Simulation summary

- Ag2Zn2TeO6 (C2/m), electrons: HSE06 + SOC Seebeck coefficient at 900 K and a carrier concentration of 1e+18 cm⁻³ -529 μV/K, Seebeck coefficient at 900 K and a carrier concentration of 1e+19 cm⁻³ -332 μV/K, Seebeck coefficient at 900 K and a carrier concentration of 1e+20 cm⁻³ -152 μV/K
- HfTiSe4 (P2/m, monoclinic), electrons as charge carriers: r2SCAN + SOC (remark: The undoped crystal's own electrons and holes change the coefficient by 10 μV/K or more up to 10²⁰ per cm³ at 300 K, up to 10²⁰ at 600 K and up to 10²¹ at 900 K, and the second set's often at heavier doping and lower temperature too. Those values, of which some even have their sign reversed, hang on the overlap, and on giving electrons and holes the same relaxation time. r2SCAN can close a real gap. HSE06 gives these bands a gap of 0.27 eV) largest ratio of power factor to scattering time at room temperature 22 ×10¹⁰ W/(m K² s), largest ratio of power factor to scattering time at 600 K 53 ×10¹⁰ W/(m K² s), largest ratio of power factor to scattering time at 900 K 60 ×10¹⁰ W/(m K² s)
- Li4Ca3Si2N6 (C2/m, monoclinic), at 300 K: r2SCAN meta-GGA force from third-order IFCs as % of that from second-order IFCs at classical thermal displacements 16, percent of heat-carrying phonon scattering due to four-phonon processes 10, wave-like tunneling share of κ_L in percent 11
- Ba2SrCa3Te6 (C2/m, monoclinic): HSE06 + SOC thermopower of the undoped material at 900 K assuming DOS-proportional scattering -102 μV/K
- AgSiBO4 (I-4, tetragonal): r2SCAN meta-GGA maximum Pockels coefficient r_max 0.72 pm/V, maximum n³r 3.77 pm/V, largest electro-optic n³r normalised to the permittivity along the field 0.58 pm/V
- TiAl3-type TaGa3: PBEsol + SOC electrical resistivity at 300 K 38.0 μΩ-cm
- DyIr2Si2 (I4/mmm): r2SCAN meta-GGA unscreened plasma energy ħω_pl 4.5 eV, rms Fermi velocity 0.57 ×10⁶ m/s, density of states at the Fermi level for both spins 0.40 per eV per atom, λ 0.35, λ_tr 0.36, phonon energy at 50% of the integrated transport EPC strength λ_tr 13 meV
- BaSn3Te4 (Cmmm, orthorhombic), p-type conduction: r2SCAN + SOC (remark: The undoped crystal's own electrons and holes change the coefficient by 10 μV/K or more up to 10¹⁸ per cm³ at 600 K and up to 10¹⁹ at 900 K, and the second set's often at heavier doping and lower temperature too. Those values, of which some even have their sign reversed, hang on the gap, and on giving electrons and holes the same relaxation time. r2SCAN usually makes a gap too narrow. HSE06 gives these bands a gap of 0.41 eV) Seebeck coefficient at 600 K and a carrier concentration of 1e+18 cm⁻³ 292 μV/K, Seebeck coefficient at 600 K and a carrier concentration of 1e+19 cm⁻³ 245 μV/K, Seebeck coefficient at 600 K and a carrier concentration of 1e+20 cm⁻³ 180 μV/K, Seebeck coefficient at 600 K and a carrier concentration of 1e+21 cm⁻³ 88 μV/K